Calculated properties

At the r²SCAN+rVV10 level, glassy Ti0.71Ta0.16Zr0.13O2.08 (remark: a learned potential made the glass) shows an average BEC of O of -2.62 e, an average BEC of Ta of 6.31 e, an average BEC of Ti of 5.25 e and an average BEC of Zr of 5.55 e.
According to r²SCAN+rVV10, glassy Sn0.53Zn0.3In0.17O1.61 (remark: a learned potential made the glass) has an average BEC of In of 3.31 e, an average BEC of O of -2.08 e, an average BEC of Sn of 4.03 e and an average BEC of Zn of 2.19 e.
According to r²SCAN+rVV10, glassy Hf0.82Sc0.18O1.91 (remark: a learned potential made the glass) has an average BEC of Hf of 4.97 e, an average BEC of O of -2.50 e and an average BEC of Sc of 3.87 e.
At the r²SCAN+rVV10 level, amorphous In63Sn37 oxide (remark: a learned potential made the glass) shows an average BEC of In of 3.31 e, an average BEC of O of -2.12 e and an average BEC of Sn of 4.01 e.
According to r²SCAN+rVV10, amorphous In85Si8Mg7 oxide (remark: a learned potential made the glass) has an average BEC of In of 3.21 e, an average BEC of Mg of 2.06 e, an average BEC of O of -2.08 e and an average BEC of Si of 3.26 e.
At the r²SCAN+rVV10 level, glassy Sn0.47Zn0.39In0.08Ge0.06O1.57 (remark: a learned potential made the glass) shows an average BEC of Ge of 3.60 e, an average BEC of In of 3.35 e, an average BEC of O of -2.05 e, an average BEC of Sn of 3.99 e and an average BEC of Zn of 2.19 e.
According to r²SCAN+rVV10, glassy B-N-H (38 at.% N and 24 at.% H, balance B, 3.210 g/cm3) (remark: a learned potential made the glass; the glass is under strong stress) has an average BEC of B of 1.92 e, an average BEC of H of 0.16 e and an average BEC of N of -2.01 e.
According to r²SCAN+rVV10, amorphous Sb22Ge20Se31Te27 (remark: a learned potential made the glass) has an average BEC of Ge of 2.26 e, an average BEC of Sb of 2.99 e, an average BEC of Se of -2.17 e and an average BEC of Te of -1.66 e.
At the r²SCAN+rVV10 level, glassy La0.51Ta0.49O1.99 (remark: a learned potential made the glass) shows an average BEC of La of 4.31 e, an average BEC of O of -2.44 e and an average BEC of Ta of 5.39 e.
According to r²SCAN+rVV10, glassy La0.55Si0.45O1.725 (remark: a learned potential made the glass) has an average BEC of La of 4.04 e, an average BEC of O of -2.11 e and an average BEC of Si of 3.15 e.
At the r²SCAN+rVV10 level, glassy Pb0.4Te0.6O1.6 (remark: a learned potential made the glass) shows an average BEC of O of -2.23 e, an average BEC of Pb of 3.21 e and an average BEC of Te of 3.80 e.
At the r²SCAN+rVV10 level, glassy Bi0.44Te0.56O1.78 (remark: a learned potential made the glass) shows an average BEC of Bi of 4.32 e, an average BEC of O of -2.34 e and an average BEC of Te of 4.05 e.